- Ba2Pd(PO4)2 (C2/m), (001) surface, ending in O over O and Ba: r2SCAN meta-GGA directionally averaged tensile surface stress 0.9 N/m
- In1 Se1 Te1 (P2_1/c): r²SCAN+rVV10 monolayer electron affinity χ 3.86 eV, layer thickness d (between outermost atomic centres) 5.74 Å, basal spacing of the crystal 7.78 Å, shortest interatomic distance between layers 3.91 Å
- Ba3Sc4O9 (R-3m), (02-27) surface, ending in Ba (out of Ba3Sc4O9) over Ba2Sc4O9 (out of Ba3Sc4O9) and Ba3Sc4O9, from the bulk band edges: HSE06 hybrid DFT EA -0.63 eV
- Al1 Ga1 In1 Sb3 (Imm2), (001) facet, terminated by a half-occupied layer of In over Sb and Ga, from the bulk band edges: r²SCAN+rVV10 ionisation energy 4.39 eV
- Cs2 In2 O16 Te6 (P-1), (010) facet, terminated by Te over O: r2SCAN meta-GGA shift of the outer Te atoms toward the vacuum, relative to the slab midplane -0.06 Å
- Cr2 O6 Sn1 Zn1 (R3), (01-15) facet, terminated by O over Zn, from the bulk band edges: r²SCAN+U EA 3.44 eV
- Ba2GeP2 (P21/c), Se on P's site, site 4e at 0.24 0.6 0.66: r²SCAN+rVV10 with HSE06 band edges no. of unpaired e⁻ (charge +1) 0.00, no. of unpaired e⁻ (charge 0) 1, no. of unpaired e⁻ (charge -1) 0.00
- Ag2 Al1 Ga1 O4 (P-3m1), V_Al: r²SCAN with HSE06 band edges zero-phonon energy for electron capture at a centre of charge -2 0.99 eV, relaxation energy for electron capture in charge state -2 0.36 eV, mean phonon energy of the q → q − 1 electron-capture transition with q = -2 63 meV, lower bound to the Huang-Rhys S factor for electron capture at a centre in charge state -2 5.7, classical electron capture barrier ΔEb (initial charge -2) 0.27 eV, peak photon energy emitted if electron capture by the -2 charge state is radiative 0.62 eV
- HfZrO4 (HZO) (Pc), (Si_Hf + H_i) complex, an ordered alloy: PBE0 transition level (1+/1-) above Ev 4.00 eV
- Ga7 N8 Sc1 (Cm), Ga_Sc, in the growth that favours it most: r²SCAN with HSE06 band edges (remark: Its formation energy is below zero at every Fermi level, so either the crystal takes up this defect in bulk, or a competing phase that would limit it isn't listed) E_f(q = 0, EF = E_VBM) -1.23 eV
- KTP-type KGeO(PO4), thulium substitutional on potassium, Wyck. 4a, frac. coords. 0.12 0.78 0.25: HSE06 hybrid DFT (remark: further charges may be stable; 4f levels left out) transition level (2+/0) above Ev 3.90 eV, transition level (2+/0) below Ec 1.74 eV
- CeMg2Si2-type BaPd2As2, neutral V_As, As-rich: r2SCAN meta-GGA formation energy before relaxation 1.88 eV, Δμ_tot 0.0 μ_B
- wurtzite gallium(III) nitride (P6_3mc), (Mg_Ga + P_N) complex: r2SCAN meta-GGA (remark: Mg_Ga–P_N can rearrange into a lower defect) lowest energy found at a separation of 3.23 Å relative to the nearest-neighbor pair (charge state -1) -0.50 eV, lowest energy found at a separation of 3.73 Å relative to the nearest-neighbor pair (charge state -1) -0.36 eV, lowest energy found at a separation of 3.74 Å relative to the nearest-neighbor pair (charge state -1) -0.33 eV, lowest energy found at a separation of 4.54 Å relative to the nearest-neighbor pair (charge state -1) -0.28 eV
- xenotime erbium orthophosphate, O_i: r²SCAN with HSE06 band edges (remark: 4f levels left out) donor level (1+/0) above Ev 1.07 eV, donor level (1+/0) below Ec 7.01 eV, acceptor level (0/1-) above Ev 3.73 eV, acceptor level (0/1-) below Ec 4.35 eV, double acceptor level (1-/2-) above Ev 4.41 eV, double acceptor level (1-/2-) below Ec 3.68 eV
- Al1 Pt2 Sb1 Ti2 (I-42d), (001) facet, terminated by Ti2AlSb over 2 Pt: r2SCAN meta-GGA E_vac − EF 3.85 eV
- Ge1 Nb1 Rh1 (Pnma), (100) facet, terminated by Nb over Rh: r2SCAN meta-GGA shift of the outer Nb atoms toward the vacuum, relative to the slab midplane -0.42 Å